Computed values

r²SCAN run on C (space group Fd-3m), Au on C's site finished: d_min(Au–C), q = +2 = 1.89 angstrom, off-centre displacement of the Au atom at charge +2 = 0.06 angstrom, d_min(Au–C), q = -1 = 1.87 angstrom, off-centre displacement of the Au atom at charge -1 = 0.10 angstrom, d_min(Au–C), q = -2 = 1.90 angstrom, off-centre displacement of the Au atom at charge -2 = 0.05 angstrom